Computed values

With derived from a search for surface states (r2SCAN), we obtain for gold(III) phosphate (space group C2/c) a semi-local surface gap normalised to the bulk value, Eg,surf/Eg,bulk of 90 %.

With derived from a search for surface states (r2SCAN), we obtain for Ca5ZnO6 (space group C2/m) (remark: may differ on a face or cut of like energy) a semi-local surface gap normalised to the bulk value, Eg,surf/Eg,bulk of 80 %.